Ti2N2S (P-3m1), fixed Hf2N2S cell by TPSS → density of states within about 0.2 eV of the Fermi level 0.082 states/eV per atom
InAuIrHf (F-43m) by DFT (LDA) → density of states within about 0.2 eV of the Fermi level 0.562 states/eV per atom, mean Fermi velocity 5.393 10⁵ m/s
In2AgSc3 (P4/mmm) by LAK → density of states within about 0.2 eV of the Fermi level 0.709 states/eV per atom
Cu4Zn5 (I4/mmm), at a pressure of 12 GPa by DFT-r2SCAN → density of states within about 0.2 eV of the Fermi level 0.197 states/eV per atom
Cu3V (Pm-3m), fixed VIr3 cell by DFT-r2SCAN → density of states within about 0.2 eV of the Fermi level 0.557 states/eV per atom, mean Fermi velocity 3.852 10⁵ m/s, spin polarisation near the Fermi level 3.33 %, largest spin moment on one atom 2.525 μB
Al2InNAs2 (Cm), at a pressure of 12 GPa by DFT-HSE06 → density of states within about 0.2 eV of the Fermi level 0.021 states/eV per atom
PtAg9 (P4/mmm) by DFT-HSE06 → density of states within about 0.2 eV of the Fermi level 0.256 states/eV per atom
MgZr2Al (I4/mmm) by rev-vdW-DF2 → density of states within about 0.2 eV of the Fermi level 0.929 states/eV per atom, mean Fermi velocity 3.698 10⁵ m/s